Simulation summary

r2SCAN+rVV10 predicts that a single rhodium atom on the (100) face of gold (remark: the adatom is metastable, as it's lower once it enters or rearranges the surface; functionals disagree on its spin) has an energy change on exchange with a surface atom of -0.555 eV.